Calculated properties

With r2SCAN-D4//PBE0-D3(BJ), we obtain for the gas-phase reaction Ti(nPr)(NMe2)3 → TiH(NMe2)3 + propene (remark: not checked against measurements) a HTS − H_reactants at 298 K, single step of 140.1 kJ mol⁻¹.
With ωB97M-V//PBE0-D3(BJ), we obtain for the gas-phase reaction Cu(dmap)2 → Cu(CH3N(CH2)CH2CH(CH3)O) + Hdmap (Hdmap: 1-dimethylamino-2-propanol, dmap: 1-dimethylamino-2-propoxide) (remark: this method missed its lab check on main-group barriers; the saddle lies below the separated products) a transition-state enthalpy relative to reactants at 298 K, one step of 198.9 kJ mol⁻¹.
With CCSD(T)//PBE0-D3(BJ), we obtain for the gas-phase reaction AsH2(OH) → AsH + H2O (remark: not checked against measurements; the products need a change of spin) a HTS − H_reactants at 298 K, single step of 214.7 kJ mol⁻¹.
Calculations on the gas-phase abstraction Ru(PhEt)(chd) + H → Ru(cyclo[C(CHCH3)CHCHCHCHCH])(chd) + H2 (PhEt: ethylbenzene, chd: 1,3-cyclohexadiene) with PW6B95-D3(BJ)//ωB97X-D3(BJ) (remark: the same calculation in ωB97M-V missed its lab check on activation energies) yield an enthalpy of the doublet transition state relative to the separated reactants at 298 K of 13.8 kJ mol⁻¹.
Calculations on the gas-phase reaction Al(Me-amd)Cl2 → Al(CH3)Cl2 + CH3NCNCH3 (Me-amd: N,N'-dimethylacetamidinate) with rev-vdW-DF2//PBE0-D3(BJ) (remark: the same calculation in ωB97M-V missed its lab check on main-group barriers; the saddle lies below the separated products; a bond opens before this saddle, over an unknown barrier) yield a transition-state enthalpy relative to reactants at 298 K, one step of 227.6 kJ mol⁻¹.
With r2SCAN-D4//ωB97X-D3(BJ), we obtain for the gas-phase abstraction Rh(C2H4)2(acac) + OH → Rh(CH3C(O)CHC(CH2)O)(C2H4)2 + H2O (acac: acetylacetonate) (remark: the same calculation in ωB97M-V missed its lab check on activation energies) an enthalpy of the doublet transition state relative to the separated reactants at 298 K of -27.4 kJ mol⁻¹.
With PBE0-D3(BJ)//ωB97X-D3(BJ), we obtain for the gas-phase reaction WF6 + cyclo[OSiH2OSiH2OSiH2] → W(OSiH2OSiH2OSiH2F)F5 (second reactant: a molecular model of a siloxane ring of three Si; surface modeled: silica) (remark: not checked against measurements; part of the path wasn't followed, so the barrier may be higher) an activation enthalpy ΔH‡ at 298 K for the singlet pathway from isolated reactants of 75.2 kJ mol⁻¹.
Calculations on the gas-phase reaction Ge(OEt)4 + NH3 → Ge(NH2)(OEt)3 + EtOH with PBE0-D3(BJ) (remark: not checked against measurements; the barrier from the reactants' complex may be much higher) yield a one-step enthalpic barrier at 298 K, measured from the isolated reactants of 62.9 kJ mol⁻¹ and an entropy change from separated reactants to the transition state of one step (298 K, 1 bar) of -161 J/(mol K).